According to GGA-PBEsol, a (100)-oriented orthorhombic ScNiSn surface (No. 62) (13.2 Å thick film) has a γ_surf of 1.69 J m-2. According to HSE, a (110)-oriented C1b MnRhSb surface (6.4 Å thick film) (remark: doubtful: it includes the strain energy of another functional's geometry) has a γ_surf of 1.15 J m-2. At the r2SCAN+D3(BJ)-ATM level, a (001)-oriented orthorhombic YZr5In6 surface (No. 71) (6.7 Å thick film) (remark: doubtful: it includes the strain energy of another functional's geometry) shows a γ_surf of 1.60 J m-2. According to HSE, the (11-20) surface of SrCa2N2 (P-3m1) (9.8 Å film) has a γ_surf of 1.09 J m-2. According to optPBE-vdW, a (11-20)-oriented rhombohedral Ta3TiC4 surface (No. 166) (7.8 Å thick film) (remark: doubtful: it includes the strain energy of another functional's geometry) has a γ_surf of 3.51 J m-2. At the MACE-MPA-0 (machine-learned potential) level, a (010)-oriented orthorhombic CaPtAl surface (No. 57) (3.8 Å thick film) shows a γ_surf of 1.15 J m-2. At the GGA-PBEsol level, a (010)-oriented orthorhombic TaPd2 surface (No. 71) (3.8 Å thick film) shows a γ_surf of 2.67 J m-2. According to HSE, the (010) surface of Ba2BiSbO6 (C2/m) (9.0 Å film) has a γ_surf of 0.91 J m-2. According to r²SCAN, a (100)-oriented tetragonal MgCu2SiS4 surface (No. 121) (10.8 Å thick film) has a γ_surf of 1.08 J m-2. According to PET-MAD-S 1.6 (machine-learned potential), the (001) surface of MgRh4Se8 (F-43m) (15.6 Å film) has a γ_surf of 0.39 J m-2. At the r2SCAN+SOC level, a (11-20)-oriented hexagonal LaAgPb surface (No. 186) (4.9 Å thick film) (remark: doubtful: it includes the strain energy of another functional's geometry) shows a γ_surf of 0.93 J m-2. At the HSE level, a (11-20)-oriented rhombohedral CaPuO4 surface (No. 166) (7.7 Å thick film) (remark: doubtful: it includes the strain energy of another functional's geometry) shows a γ_surf of 0.55 J m-2.